{"compound": "Ta2PtNiSi4", "space_group": "Pm", "method": "PBEsol", "mean distance from the Ta site to its 10 nearest neighbours [Å]": 2.766}
{"compound": "Ta2W2Ge3Si5", "space_group": "Pm, no. 6", "method": "r2SCAN", "mean distance from the Ta site to its 10 nearest neighbours [Å]": 2.691}